Computed values

crystal & system & theory & min. Ti-Cu interatomic distance, d$_{min}$ [Å] & Ti solute Bader net charge [e] & additional expansion perpendicular to the boundary plane vs. the clean boundary [Å] \\
\hline
Σ = 13 (320)[001] symmetrical tilt grain boundary decorated with titanium in face-centred cubic Cu & substituting for Cu, 4.34 solute atoms per nm² & r²SCAN & 2.68 & 1.44 & 0.13 \\